Simulation summary

PET-OMat-S (machine-learned potential) predicts that Ti2IrGe2 [C2/m, #12] has a wavenumber of the lowest-lying optical phonon at the Brillouin zone centre (negative if imaginary) of 69.45 cm^-1.

SevenNet-l3i5 (machine-learned potential) gives HfZrBi [Pnma, #62] a wavenumber of the lowest-lying optical phonon at the Brillouin zone centre (negative if imaginary) of 44.40 cm^-1.

MACE-MPA-0 (machine-learned potential) predicts that CaMgAuAl [C2/m, #12] has a wavenumber of the lowest-lying optical phonon at the Brillouin zone centre (negative if imaginary) of 60.33 cm^-1.

MACE-MPA-0 (machine-learned potential) predicts that Pd6Ga8Al [R-3, #148] has a wavenumber of the lowest-lying optical phonon at the Brillouin zone centre (negative if imaginary) of 50.89 cm^-1.

PBEsol predicts that BeCdSe2 [I-42d, #122] has a wavenumber of the lowest-lying optical phonon at the Brillouin zone centre (negative if imaginary) of 57.75 cm^-1.

optB88-vdW predicts that Lu2SnCl2 [P-3m1, #164] has a wavenumber of the lowest-lying optical phonon at the Brillouin zone centre (negative if imaginary) of 66.30 cm^-1.

PET-OMAD-S (machine-learned potential) predicts that Ti2MoAu [Fm-3m, #225] has a wavenumber of the lowest-lying optical phonon at the Brillouin zone centre (negative if imaginary) of 155.3 cm^-1.

MACE-MPA-0 (machine-learned potential) gives TiRuO4 [P2_1/c, #14] a wavenumber of the lowest-lying optical phonon at the Brillouin zone centre (negative if imaginary) of -80.86 cm^-1.

MACE-MPA-0 (machine-learned potential) gives IrAgGe2 [Pmn2_1, #31] a wavenumber of the lowest-lying optical phonon at the Brillouin zone centre (negative if imaginary) of 60.76 cm^-1.

PBEsol gives CdHg2Se2Te [Cmc2_1, #36] a wavenumber of the lowest-lying optical phonon at the Brillouin zone centre (negative if imaginary) of 20.62 cm^-1.

SevenNet-0 (machine-learned potential) gives Mg3Ru2PtSn3 [P-62m, #189] a wavenumber of the lowest-lying optical phonon at the Brillouin zone centre (negative if imaginary) of 56.39 cm^-1.

PET-OMat-S (machine-learned potential) gives NiAgCu2Al6 [P3m1, #156] a wavenumber of the lowest-lying optical phonon at the Brillouin zone centre (negative if imaginary) of 70.19 cm^-1.

PET-OMat-S (machine-learned potential) gives HgZn2SSe2 [Imm2, #44] a wavenumber of the lowest-lying optical phonon at the Brillouin zone centre (negative if imaginary) of 33.29 cm^-1.

SevenNet-l3i5 (machine-learned potential) predicts that Sc2Zn2O5 [P-3m1, #164] has a wavenumber of the lowest-lying optical phonon at the Brillouin zone centre (negative if imaginary) of 48.33 cm^-1.

MACE-MPA-0 (machine-learned potential) predicts that FeCo5Ga6 [Immm, #71] has a wavenumber of the lowest-lying optical phonon at the Brillouin zone centre (negative if imaginary) of 105.0 cm^-1.

SevenNet-l3i5 (machine-learned potential) predicts that Cu2HfS3 [P2_1/m, #11] has a wavenumber of the lowest-lying optical phonon at the Brillouin zone centre (negative if imaginary) of 47.88 cm^-1.